Simulation summary

According to r2SCAN ΔSCF on r2SCAN+rVV10 geometries, an O atom (in a molecule with no bond to the surface; bonded to H and C; accepting 2 H bonds from O, donating an H bond to O) of intact adsorbed MeOH on hydroxylated α-cristobalite SiO<sub>2</sub>(101) (single silanols, 4.9 OH/nm²) (at a coverage of 0.61/nm²) (remark: not checked against measurements) has a core-level O 1s binding-energy shift (relative to O bonded to H and C in gaseous MeOH) of 0.02 eV, an initial-state part of the O 1s shift (relative to O bonded to H and C in gaseous MeOH) of 1.36 eV and a final-state (screening) part of the O 1s shift (relative to O bonded to H and C in gaseous MeOH) of -1.34 eV.

According to LAK ΔSCF on r2SCAN geometries, an O atom (neighbours Ga at 1.87 Å (which has 3 O), Ga at 2.00 Å (5 O), Ga at 2.01 Å (5 O), In at 2.42 Å (6 O); 2.38 Å from the defect) at an O vacancy holding one H (charge +1; as H on metal; the missing O was bonded to 3 Ga; nearest metals Ga at 1.7 Å, Ga at 2.0 Å, Ga at 2.2 Å, Ga at 3.5 Å and Ga at 3.5 Å) in amorphous 1:3:2 indium-gallium-zinc oxide (remark: not checked against measurements; a learned potential made the glass; without the cell's charged background, about 0.2 eV higher per unit of positive charge) has a core-level O 1s binding-energy shift (relative to its element's mean in the defect-free film) of 1.15 eV.

At the r2SCAN ΔSCF level, an O atom (neighbours In at 2.09 Å (which has 5 O), In at 2.11 Å (5 O), Ga at 2.14 Å (5 O), In at 2.19 Å (6 O); 3.52 Å from the defect) at interstitial H (charge -1; as H on metal; nearest metals In at 1.9 Å, In at 2.0 Å, Zn at 2.5 Å, Ga at 2.7 Å and Zn at 3.1 Å) in amorphous 2:2:1 indium-gallium-zinc oxide (remark: not checked against measurements; a learned potential made the glass; usually not the lowest form at this charge; includes a lasting rearrangement of the glass; without the cell's charged background, about 0.2 eV higher per unit of positive charge) shows a core-level O 1s binding-energy shift (relative to its element's mean in the defect-free film) of 0.05 eV.

At the LAK ΔSCF on r2SCAN geometries level, an O atom (bonded to 2 Hf at 2.14 to 2.29 Å and 3 Ti at 2.17 to 2.47 Å; 1.5 Å outside the electrode's outer plane that the polarization points towards) in a stack of orthorhombic-phase Hf<sub>0.5</sub>Zr<sub>0.5</sub>O<sub>2</sub> with TiN(111) top and bottom electrodes and 5.6 O atoms added per nm² (remark: atoms' shifts narrowly missed their lab check; one small model of the interface; the oxide has a head-to-head domain wall; the shift's zero is unsure by a few tenths of an eV) shows a core-level O 1s binding-energy shift (relative to the mean line 3 to 5.5 Å from the metal in the orthorhombic Hf0.5Zr0.5O2) of 0.06 eV.

At the LAK ΔSCF on r2SCAN geometries level, an O atom (of a hydroxyl; neighbours Ga at 1.89 Å (which has 4 O), In at 2.17 Å (5 O); H at 0.977 Å; 0.98 Å from the defect) at interstitial H (charge +1; as a hydroxyl; nearest metals Ga at 2.5 Å, Ga at 2.7 Å, In at 2.8 Å, Ga at 3.3 Å and Ga at 3.9 Å) in low-density amorphous InGaZnO<sub>4</sub> (4.75 g/cm³) (remark: a learned potential made the glass; includes a lasting rearrangement of the glass; without the cell's charged background, about 0.2 eV higher per unit of positive charge) shows a core-level O 1s binding-energy shift (relative to its element's mean in the defect-free film) of 1.54 eV.

According to PBEsol ΔSCF on HSE06 geometries, an O atom (bonded to 2 Si at 1.62 to 1.65 Å with an angle of 138°; 3.3 Å from the defect's centre; 0.7 Å into the amorphous SiO2 from the Si/SiO2 interface at the channel's upper face) at a Si dangling bond (backed by three Si, a centre of the Pb family) (charge +1; 1.1 Å into the Si from the Si/SiO2 interface at the channel's upper face) in a stack of HfO2/SiO2 on Si(110) (remark: atoms' shifts narrowly missed their lab check; one small model of the interface) has a core-level O 1s binding-energy shift (relative to the mean line inside the amorphous SiO2 on the channel's upper face without the defect) of -0.17 eV, an initial-state part of the O 1s shift (relative to the mean line inside the amorphous SiO2 on the channel's upper face without the defect) of 0.51 eV and a final-state (screening) part of the O 1s shift (relative to the mean line inside the amorphous SiO2 on the channel's upper face without the defect) of -0.68 eV.

At the r2SCAN ΔSCF on r2SCAN+rVV10 geometries level, an O atom (bonded to C, and to Ta of the surface; accepting an H bond from O) of intact adsorbed hexafluoroacetylacetone (enol) on uncovered, distorted (100) face of TaN in its cubic phase (at a coverage of 0.65/nm²) (remark: not checked against measurements; the thin slab distorts; the surface is metastable, as it has a lower form; the slab is probably too thin, so it may be 0.4 eV off) shows a core-level O 1s binding-energy shift (relative to O bonded to C in gaseous Hhfac, after adding the adsorbate-free surface's work function) of -3.62 eV, an initial-state part of the O 1s shift (relative to O bonded to C in gaseous Hhfac, after adding the adsorbate-free surface's work function) of -1.26 eV and a final-state (screening) part of the O 1s shift (relative to O bonded to C in gaseous Hhfac, after adding the adsorbate-free surface's work function) of -2.36 eV.

At the HSE06 ΔSCF on r2SCAN geometries level, an O atom (of a hydroxyl; neighbours Zn at 2.07 Å (which has 4 O), Zn at 2.13 Å (4 O), Zn at 2.24 Å (4 O); H at 0.988 Å; 0.99 Å from the defect) at interstitial H (charge -1; as a hydroxyl; nearest metals Zn at 2.2 Å, Zn at 2.4 Å, Zn at 2.4 Å, Zn at 2.4 Å and Zn at 2.4 Å) in amorphous In-Zn-O with In:Zn = 1:3 (remark: a learned potential made the glass; it may ionize in a larger cell; metals trap two of the electrons, and in HSE06 such forms are almost never as stable as charge +1; without the cell's charged background, about 0.2 eV higher per unit of positive charge) shows a core-level O 1s binding-energy shift (relative to its element's mean in the defect-free film) of 0.94 eV.

According to LAK ΔSCF on r2SCAN geometries, an O atom (of a hydroxyl; neighbours In at 2.12 Å (which has 5 O), In at 2.28 Å (6 O), In at 2.30 Å (6 O); H at 0.987 Å; 0.99 Å from the defect) at interstitial H (charge +1; as a hydroxyl; nearest metals In at 2.4 Å, Ga at 2.7 Å, In at 2.7 Å, In at 2.8 Å and In at 2.9 Å) in amorphous In-Ga oxide (In:Ga = 3:1) (remark: a learned potential made the glass; without the cell's charged background, about 0.2 eV higher per unit of positive charge) has a core-level O 1s binding-energy shift (relative to its element's mean in the defect-free film) of 1.75 eV.

According to HSE06 ΔSCF on r2SCAN geometries, B on Mg's site next to interstitial H in MgO in Fm-3m (charge 0, atom: O with 1 B at 1.56 Å and 5 Mg at 2.07 to 2.32 Å, 1.6 Å from the defect) (remark: such values missed their lab check) has a core-level O 1s binding-energy shift (relative to the perfect crystal) of 1.02 eV.

At the HSE06 ΔSCF on r2SCAN geometries level, an O atom (of a hydroxyl; neighbours Zn at 2.25 Å (which has 5 O), In at 2.33 Å (6 O), In at 2.48 Å (5 O); H at 0.969 Å; 0.97 Å from the defect) at interstitial H (charge +1; as a hydroxyl; nearest metals Zn at 2.6 Å, In at 2.8 Å, Zn at 2.8 Å, In at 2.9 Å and Ga at 3.0 Å) in amorphous In-Ga-Zn oxide (In:Ga:Zn = 5:1:3) (remark: a learned potential made the glass; includes a lasting rearrangement of the glass; without the cell's charged background, about 0.2 eV higher per unit of positive charge) shows a core-level O 1s binding-energy shift (relative to its element's mean in the defect-free film) of 1.17 eV.

At the r2SCAN ΔSCF on r2SCAN+rVV10 geometries level, an O atom (bonded to H and C, and to Al of the surface) of intact adsorbed iPrOH on clean α-Al<sub>2</sub>O<sub>3</sub>(0001) (at a coverage of 0.73/nm²) (remark: not checked against measurements) shows a core-level O 1s binding-energy shift (relative to O bonded to H and C in gaseous iPrOH) of 1.29 eV, an initial-state part of the O 1s shift (relative to O bonded to H and C in gaseous iPrOH) of 2.50 eV and a final-state (screening) part of the O 1s shift (relative to O bonded to H and C in gaseous iPrOH) of -1.21 eV.

At the PBEsol ΔSCF on HSE06 geometries level, an O atom (bonded to 2 Si at 1.60 to 1.61 Å with an angle of 151°; 5.5 Å from the defect's centre; 3.6 Å into the amorphous SiO2 from the interface) at interstitial O (charge 0; 6.2 Å into the amorphous SiO2 from the interface) in a stack of o-HfO<sub>2</sub>(100) on a-SiO<sub>2</sub> (remark: atoms' shifts narrowly missed their lab check; one small model of the interface; includes this model's interface dipole) shows a core-level O 1s binding-energy shift (relative to the mean line inside the orthorhombic HfO2 without the defect) of 1.89 eV, an initial-state part of the O 1s shift (relative to the mean line inside the orthorhombic HfO2 without the defect) of 0.18 eV and a final-state (screening) part of the O 1s shift (relative to the mean line inside the orthorhombic HfO2 without the defect) of 1.71 eV.

According to HSE06 ΔSCF, an O atom (bonded to 3 Al at 1.78 to 1.99 Å; 1.0 Å into the amorphous Al2O3 from the interface) in a stack of a-Al<sub>2</sub>O<sub>3</sub>/β-Ga<sub>2</sub>O<sub>3</sub>(-201) (remark: atoms' shifts narrowly missed their lab check; one small model of the interface; the glass has partly ordered; includes this model's interface dipole) has a core-level O 1s binding-energy shift (relative to the mean line inside the β-Ga2O3) of 0.27 eV.

According to HSE06 ΔSCF, an O atom (bonded to 1 H at 0.97 Å, 1 Zr at 2.13 Å and 1 Hf at 2.18 Å; bonded to the added H; 1.1 Å into the orthorhombic Hf0.5Zr0.5O2 from the interface) at interstitial H (charge +1; 0.4 Å into the orthorhombic Hf0.5Zr0.5O2 from the interface) in a stack of o-Hf<sub>0.5</sub>Zr<sub>0.5</sub>O<sub>2</sub>(100) on a-SiO<sub>2</sub> (remark: atoms' shifts narrowly missed their lab check; one small model of the interface; the alloy is an ordered stand-in) has a core-level O 1s binding-energy shift (relative to the same atom without the defect) of 2.37 eV.

At the r2SCAN ΔSCF level, an O atom (bonded to 1 Al at 1.82 Å and 3 W at 2.19 to 2.28 Å; 1.5 Å outside the electrode's outer plane) in a stack of amorphous Al2O3 between W(110) electrodes (remark: atoms' shifts narrowly missed their lab check; one small model of the interface; the stack has a lower, rebuilt form; the shift's zero is unsure by a few tenths of an eV) shows a core-level O 1s binding-energy shift (relative to the mean line 3 to 5.5 Å from the metal in the amorphous Al2O3) of -0.57 eV.